Calculations on a substitutional Au atom in c-Si (charge 0, spin 1/2, about C1 symmetry, nucleus: Au with 4 Si at 2.38 to 2.44 Å, part of the defect, 2.44 Å from the atom with the most spin) with PBEsol on HSE06 geometries (remark: transition-metal guests' couplings missed their lab check; not the lowest state that a search found; the ground state is unsure; the orbital term is left out, and may be large) yield a ¹⁹⁷Au Fermi contact term a_iso of -14.7 MHz and a b(¹⁹⁷Au) (A∥ = A_iso + 2b) of -9.48 MHz. With DD-PBE0 on HSE06 geometries, we obtain for an Au-on-Hf substitution in monoclinic HfO2 (P21/c) (charge +2, spin 1/2, about C1 symmetry, nucleus: Au with 6 O at 1.96 to 2.07 Å, part of the defect, 2.86 Å from the atom with the most spin) (remark: transition-metal guests' couplings missed their lab check) a ¹⁹⁷Au Fermi contact term a_iso of -3.05 MHz and a b(¹⁹⁷Au) (A∥ = A_iso + 2b) of 0.11 MHz.